formula, system, functional, remark, result
"WCp2H2 adsorbed on hydroxylated α-Al2O3(0001), with 15.3 bridging OH per nm²", "molecular adsorption, coverage 0.73 nm⁻²", HSE06-D3//r2SCAN+rVV10, not checked against measurements, ΔE_ads (negative means binding) -1.14 eV
N2O adsorbed on bare β-Ga2O3(010), "coverage 0.73 per nm², intact", r2SCAN+rVV10, "the surface is metastable, as it has a lower form", ΔE_ads (negative means binding) -0.70 eV
RuCp2 adsorbed on amorphous InGaZnO4 with 6.9 OH per nm², "molecular adsorption, coverage 0.86 nm⁻²", HSE06-D3//r2SCAN+rVV10, "not checked against measurements; one small patch, and a learned potential made the glass; the surface is metastable, as it has a lower form", ΔE_ads (negative means binding) -1.07 eV
TiCl4 on amorphous HfO2 with 6.7 OH/nm², "molecular adsorption, coverage 0.84 nm⁻²", r2SCAN+rVV10, "not checked against measurements; one small patch, and a learned potential made the glass; a bond of the surface opens", ΔE_ads (negative means binding) -2.26 eV
"SiMe3F adsorbed on Si(100)-(2×1), with one OH and one H on each dimer, and every OH on the same side of the row", "molecular adsorption, coverage 0.85 nm⁻²", r2SCAN+rVV10, not checked against measurements, ΔE_ads (negative means binding) -0.44 eV
Mo(C6H6)2 adsorbed on bare Mo(110), "coverage 0.89 per nm², intact", r2SCAN+rVV10, "this method missed its lab check; partly dissociated, with a bond stretched by over 18%; at best metastable, as a reacted form is lower in r2SCAN+rVV10", ΔE_ads (negative means binding) -3.36 eV
Al(iPr-amd)(CH3)2 adsorbed on Cu(111), "iPr-amd: N,N'-diisopropylacetamidinate", r2SCAN+rVV10//rev-vdW-DF2, the same calculation in rev-vdW-DF2 missed its lab check, "binding energy to the surface (negative if bound) -1.23 eV; ΔE_form (ref. Al(s), CH4(g), NH3(g), H2(g)) 6.42 eV"
Ti(N(CH3)2)4 adsorbed on Si/Ti-terminated C54-TiSi2(131) (axes a < b < c), -, RPBE//rev-vdW-DF2, "the same calculation in rev-vdW-DF2 missed its lab check; some starts fell apart, so it may be short-lived", "binding energy to the surface (negative if bound) 0.13 eV; ΔE_form (ref. Ti(s), CH4(g), NH3(g), H2(g)) 7.86 eV"
SiMe3(NEt2) adsorbed on amorphous SiO2 with 4.1 OH per nm², "molecular adsorption, coverage 0.69 nm⁻²", r2SCAN+rVV10, "this method missed its lab check; one small patch, and a learned potential made the glass; the surface is metastable, as it has a lower form; at best metastable, as a reacted form is lower in r2SCAN+rVV10", ΔE_ads (negative means binding) -1.06 eV
"AlMe2Cl adsorbed on fluorinated anatase TiO2(101), with 5.2 terminal F and 5.2 bridging F per nm²", "molecular adsorption, coverage 0.86 nm⁻²", ωB97M-V//r2SCAN+rVV10, "not checked against measurements; counts from the monomer, though the vapour can be largely dimers; a bond of the surface opens", ΔE_ads (negative means binding) -0.76 eV
HBr adsorption on clean Ia-3 Y2O3(111), "molecular adsorption, coverage 0.52 nm⁻²", r2SCAN+rVV10, "not checked against measurements; at best metastable, as a reacted form is lower in r2SCAN+rVV10", ΔE_ads (negative means binding) -0.52 eV
XeF2 adsorbed on a β-Si3N4(0001) surface terminated with 6.0 OH nm⁻² and 6.0 NH nm⁻², "molecular adsorption, coverage 0.67 nm⁻²", rev-vdW-DF2//r2SCAN+rVV10, "not checked against measurements; the surface is metastable, as it has a lower form; at best metastable, as a reacted form is lower in r2SCAN+rVV10", ΔE_ads (negative means binding) -0.38 eV
PCl3 adsorbed on the bare (111) facet of Ir, "molecular adsorption, coverage 0.98 nm⁻²", r2SCAN+rVV10, "this method missed its lab check; at best metastable, as a reacted form is lower in r2SCAN+rVV10", ΔE_ads (negative means binding) -2.31 eV
"Si(OEt)4 adsorbed on TiN(111), with a full layer of O in the places of the next N, and H on one O in three", "molecular adsorption, coverage 0.62 nm⁻²", vdW-DF2, not checked against measurements; an idealized termination, ΔE_ads (negative means binding) -1.11 eV
ZnF2 adsorbed on the Rh (111) facet, -, RPBE//rev-vdW-DF2, "the same calculation in rev-vdW-DF2 missed its lab check; some starts fell apart, so it may be short-lived", "binding energy to the surface (negative if bound) -0.68 eV; E_form (ref. Zn(s), HF(g), H2(g)) -0.52 eV"
"SiCl4 adsorbed on zinc-blende ZnS(110), with one H2S for each top Zn, a third of them split into SH and H", "coverage 0.82 per nm², intact", RPBE-D3//r2SCAN+rVV10, not checked against measurements, ΔE_ads (negative means binding) -0.35 eV